Simulation summary

WSTe in #160
functional: HSE06@PBE
theoretical energy band gap: 0.9 eV

HfTi<sub>2</sub>TaO<sub>8</sub> in #65
functional: r2SCAN
remark: doubtful: it includes the strain energy of another functional's geometry
heat of formation: -3.4 eV atom⁻¹

B<sub>5</sub>N<sub>2</sub>Sb<sub>3</sub> in #44
functional: PBE
V/N: 13 Å^3/atom

Ti<sub>2</sub>Sn<sub>2</sub>S<sub>7</sub>Se, 2D sheet, +3.2% uniaxial strain along a shortest lattice vector, other dimensions held
functional: LDA
remark: doubtful
total energy per atom referenced to zero strain: 7.227 meV atom⁻¹

In<sub>2</sub>AlP<sub>3</sub> in #156, +2% biaxial strain in the (11-20) plane
functional: GFN1-xTB (tight binding)
V/N: 25 Å^3/atom

HfVS<sub>4</sub>, 2D sheet, +1.6% uniaxial strain in its plane, at right angles to a shortest lattice vector
functional: r2SCAN+rVV10
theoretical energy band gap: 0.0 eV

TaW<sub>2</sub>TiSe<sub>8</sub> in #25
functional: PBE+D3(BJ)
V/N: 20 Å^3/atom

KNbH<sub>3</sub> in #221, +2% biaxial strain in the (111) plane
functional: r2SCAN
total energy per atom referenced to zero strain: 3.487 meV atom⁻¹
average in-plane stress (σ<sub>xx</sub> + σ<sub>yy</sub>)/2 (tensile > 0): 2.784 GPa